Crystal & Space group & System & Functional & Remark & Result \\
\hline
low-density amorphous structure of InGaZnO4 at 4.75 grams per cubic centimetre & - & In atom (bonded to 5 O at 2.07 to 2.17 Å), defect-free, melt-quenched sample 8 & HSE06 on r²SCAN geometries & such values missed their lab check, which had only other elements; a learned potential made the glass & QCC C_Q for In-115 -117 MHz \\
an isolated pair of neutral Ni and Hg atoms & - & lowest electronic state found, relative to the separate atoms & scalar-relativistic LDA & not checked against measurements & interaction potential at an internuclear distance of 0.8 Å 460.3 eV; interaction potential at an internuclear distance of 0.9 Å 280.3 eV; interaction potential at an internuclear distance of 1 Å 175.4 eV; interaction potential at an internuclear distance of 1.1 Å 111.5 eV; interaction potential at an internuclear distance of 1.2 Å 70.86 eV; interaction potential at an internuclear distance of 1.3 Å 44.69 eV \\
solid Cu2(C11H23N2O)2 (C11H23N2O has SMILES CC(C)N=C([N-]C(C)C)OC(C)(C)C) & - & molecular crystal, space group Pbca, Z = 4 & PBE0-D4//rev-vdW-DF2 & the same calculation in rev-vdW-DF2 missed its lab check on differences between like compounds; melting and decomposition are ignored; this method overstates metal-organics' vapor pressures, on average over tenfold & log10(p_vap/Pa) at 25 °C -3.3; log10(p_vap/Pa) at 125 °C 2.6; log10(p_vap/Pa) at 175 °C 4.6; log10(p_vap/Pa) at 225 °C 6.1; sublimation temperature at 1 Torr vapor pressure 387 K \\
non-crystalline In–Ga–Zn oxide with [In]:[Ga]:[Zn] = 1:2:1 & - & Ga atom (bonded to 4 O; to 5 O without the defect; 2.13 Å from the defect) at an O vacancy holding one H (charge +1; as H on metal; the missing O was bonded to 1 In, 2 Ga and 1 Zn; nearest metals Ga at 1.8 Å, Ga at 2.1 Å, In at 2.2 Å, Zn at 2.4 Å and Zn at 3.6 Å) & HSE06 on r²SCAN geometries & such values missed their lab check; a learned potential made the glass & gallium-71 quadrupolar coupling C_Q 22.8 MHz \\
Si & Fd-3m & recoiling Si atom, bonded to 4 Si, 144-atom cell at 0 K, kicked along [0.29 0 -1], 44° from pointing at a bonded neighbour, on a line that passes 1.4 Å from the Si atom 4.3 Å ahead, one trajectory after a recoil of 24.8 eV & r²SCAN molecular dynamics & - & recoil atom displacement after 36.24 fs 3.42 Å; recoil atom displacement after 55.14 fs 3.66 Å; recoil atom displacement after 82.2 fs 3.41 Å \\
electron-attachment-induced OH loss from gas-phase ZrCl(OH)2 giving ZrCl(OH)⁻ & - & - & CCSD(T)//ωB97X-D3(BJ) & not checked against measurements & 0 K thermochemical limit for the reaction 4.62 eV \\
a-WO3 surface (4.1 OH nm⁻²) representing the native oxide of tungsten & - & (cyclopentadienyl)tris(dimethylamido)hafnium adsorbed, 1.46 nm² surface unit cell & HSE06-D3(BJ)//r²SCAN+rVV10 & not checked against measurements; one patch of a glass that a learned potential made & molecular ΔE_ads (negative for binding) -1.55 eV \\
orthorhombic YF3 & Pnma & Ge on Y's site & r²SCAN with HSE06 band edges & such peaks were too low in GaN; this method missed its lab check on levels & vertical emission energy for radiative electron capture by the +1 state 1.95 eV \\
fifth transition state in the aqueous cleavage of the Si-N bond of Si(NH2)3-NHSiH3 (a cluster model of silicon nitride) by HF with H3O⁺ & - & 3 further explicit waters, etchant at 1 mol/L, its parts already together, associative path; at this point: H transfer & ωB97M-V/SMD//B3LYP-D4 & - & Wiberg bond index (WBI) for the Si-N bond to the departing group 0.47; intrinsic atomic orbital partial charge on the central silicon atom 1.78 e; IAO atomic charge on the departing N atom -0.94 e \\
gas-phase ion-pair formation e⁻ + BMe2Et → BMeEt⁺ + CH3⁻ + e⁻ & - & - & r²SCAN-D4//ωB97X-D3(BJ) & not checked against measurements & 0 K thermochemical limit for the reaction 10.23 eV \\
CH3-functionalized a-SiO2 with 4.1 Si-CH3 sites per nm² & - & B atom (in BF2; bonded to 2 F, and to C of the surface) of reacted BF3 (split into CH3BF2 (with CH3 from the slab, with no bond to the surface) and F (on Si)), surface concentration Γ = 0.69 nm⁻² & HSE06 ΔSCF on r²SCAN+rVV10 geometries & not checked against measurements; one small patch, and a learned potential made the glass; other products may be lower & EB(B 1s) − EB(B 1s of B bonded to 3 F in gas-phase BF3) -4.30 eV \\
HCl* → Cl* + H* on Mo(110) & - & - & harmonic transition-state theory on optB88-vdW//rev-vdW-DF2 & the same calculation in rev-vdW-DF2 missed its lab check on barriers; probably too high; no saddle, as the path falls straight to the products & lg(k_fwd/s⁻¹) at 200 °C 11.9; lg(k_fwd/s⁻¹) at 300 °C 12.2; lg(k_fwd/s⁻¹) at 400 °C 12.4; log10 kb (s⁻¹ per site, unit coverages) at 300 °C -7.7; log10 γ at 300 °C, γ = reaction probability per gas-surface collision 0.0 \\
initially adsorbate-free anatase TiO2(101) with 0.9 × 10¹⁴ O atoms/cm² replaced, 2 Cl for each O & - & reaction O(surface) + Cl2(g) → 2 Cl(surface) + 1/2 O2(g), surface unit cell of 1.16 nm² & HSE06//r²SCAN+rVV10 & not checked against measurements & mean energy of reaction for building up this coverage from zero -0.06 eV \\
monoclinic zirconium dioxide & - & O-site F, 3-fold O site, q = +1, 1e20 cm⁻³ defects, no phonon-carrier scattering, relaxation time approximation at 300 K & PBEsol (partly with r²SCAN force constants) + T-matrix and Boltzmann transport & the same calculation in r2SCAN missed its lab check on dopants that give free carriers; the defect's scattering is probably a little low; the host's anharmonic force constants fit less well than usual & phonon frequency at 50% cumulative lattice thermal conductivity 2.8 THz; phonon MFP at 50% thermal conductivity accumulation 28 nm \\
the reaction CH3CHCH2* → CH3CHCH* + H* on W(110) & - & - & harmonic transition-state theory on optB88-vdW//rev-vdW-DF2 & the same calculation in rev-vdW-DF2 missed its lab check on barriers & lg(k_fwd/s⁻¹) at 200 °C 11.0; lg(k_fwd/s⁻¹) at 300 °C 11.4; lg(k_fwd/s⁻¹) at 400 °C 11.7; log10 kb (s⁻¹ per site, unit coverages) at 300 °C 4.9; log10 γ at 300 °C, γ = reaction probability per gas-surface collision 0.0 \\
dissociation step *CH3N(C)CHC → *CH3NC + *CHC on the (111) facet of Ni & - & - & harmonic transition-state theory on RPBE//rev-vdW-DF2 & - & lg(k_fwd/s⁻¹) at 200 °C 0.4; lg(k_fwd/s⁻¹) at 300 °C 2.7; lg(k_fwd/s⁻¹) at 400 °C 4.3; log10 kb (s⁻¹ per site, unit coverages) at 300 °C -0.4 \\
7 at.% F-doped silica glass (SiOF) modeled as Si36F8O68 & - & one HCl molecule, one amorphous cell, at its Si8O8 ring bottleneck, nearest atom 2.35 Å from the center in the gas-free matrix, minimum penetrant–matrix distance H–O 1.61 Å & r²SCAN+rVV10 & not checked against measurements; the glass is a bond-switching model & permeation barrier (highest point on the lowest-barrier path through the glass, relative to the free gas) 0.42 eV; migration energy Em (deepest site to the peak of the lowest-barrier path across the glass) 0.85 eV; zero-point energy correction to the permeation barrier 0.06 eV \\
non-crystalline Al5W & - & rapidly cooled from the melt, vibrations excluded & LDA + Kubo-Greenwood on PBEsol geometries & the same calculation in r2SCAN missed its lab check on glasses; a learned potential made the glass & residual resistivity 144 uOhm cm \\
gallium(III) nitride & P6_3mc & wurtzite phase, tensile loading in the [2-1-10] direction under 4 GPa constant confining pressure, remaining stresses relaxed, stress and strain measured from the hydrostatically compressed state & DFT-r2SCAN & - & lowest normal-mode frequency of a small supercell at tensile strain ε = 20% (centre-of-mass translations omitted, negative for an unstable mode) 2.83 THz \\
(10-10) face of AlN whose topmost Al atoms each carry one NH2 and whose topmost N atoms each carry one H & - & band of the umbrella of CH3 bonded to Si (3 modes per cell) at the reacting site after the step N-H* + SiMe3(NMe2) → N-SiMe3* + HNMe2, 0.9 nm² supercell & DFT-PBEsol & not checked against measurements; the product may have lower forms; rough, from few k-points & IR band intensity per simulation cell (sum over both field directions parallel to the surface) 100 km/mol \\
gaseous SiMe(NiPr2) & - & name: (diisopropylamido)(methyl)silicon & ωB97M-V//ωB97X-D3(BJ) & not checked against measurements; the ion is at best metastable & AEA -0.25 eV \\
InAl7N8 & Cm & Ca on In's site, an ordered alloy & r²SCAN with HSE06 band edges & a further charge may be stable; this method missed its lab check & upper limit of the stable charge-state range 0.00 e; lowest stable charge state -1 e \\
Si–Si bond oxidation by H2O2 in water at a Si(OH)2-Si edge site of the H-capped Si10 cage cluster modeling Si(100) & - & stepwise oxidative pathway, 1 M etchant, 3 added explicit waters & r²SCAN-D4/SMD//B3LYP-D4 & this method missed its lab check; in ωB97M-V/SMD it lies below a neighboring minimum, so is no barrier from that side & first transition-state free energy with respect to infinitely separated reactants (silicon–oxygen bond formation and hydrogen transfer, 25 °C) 51.6 kJ mol⁻¹ \\
hexagonal boron nitride & - & B vacancy, at the measured lattice, charge -2, spin 1/2, about Cs symmetry, nucleus: N with 3 B at 1.43 to 1.47 Å, 2.47 Å from the atom with the most spin, mean of 2 alike & r²SCAN on HSE06 geometries & - & quadrupolar coupling constant CQ for nitrogen-14 -0.06 MHz; Voronoi spin population of the atom 0.021 electrons \\